We ran PBE on a neutral Cd vacancy in cubic CdNa$_2$Pb (F$\bar{4}$3m, #216) (32-atom host supercell) and found that its near-Fermi-level density of states (DOS, window half-width ≈ 0.4 eV) is 0.286 states/eV per atom.
When orthorhombic CMoW (P2$_1$2$_1$2, #18) is calculated with r²SCAN+SOC (remark: doubtful: the average over energy may be far from the value at the Fermi level itself, and can even change the other way), the near-Fermi-level density of states (DOS, window half-width ≈ 0.4 eV) is 0.502 states/eV per atom.
We ran r2SCAN on WGeSi (Cm) and found that its unit-cell edge length a is 8.628 Å, its cell parameter along the b axis is 3.267 Å and its unit-cell edge length c is 12.66 Å.
When a 2D slab of rhombohedral BiSbSnTe$_4$ (R3m, #160) (2 layers thick) is calculated with rev-vdW-DF2 (remark: doubtful), the CBM depth below vacuum is 4.48 eV.
When monoclinic Al$_5$Ni (C2/m, #12) is calculated with LDA, the ΔH$_f$ is -0.15 eV/atom.
When pyrite-type palladium diselenide(010) (film 12.5 angstroms in thickness) is calculated with SevenNet-l3i5 (machine-learned potential), the E$_{surf}$ is 0.05 J m⁻².
When NaTl-type InNa(001) (film 5.6 angstroms in thickness) is calculated with LDA, the work function is 3.27 eV.
When rhombohedral PbSSnTe (R3m, #160) is calculated with PET-MAD-S 1.6 (machine-learned potential), the mean atomic volume is 29.7 A^3/atom.